[DFT (PBEsol)] BaAuAgSnGe (C2, No. 5) (remark: without LO-TO splitting): ω_max(Γ) = 174 cm^-1
[TASK] Hf2PtS4Se2 (P3m1, No. 156): electron effective mass m* = 0.58 mₑ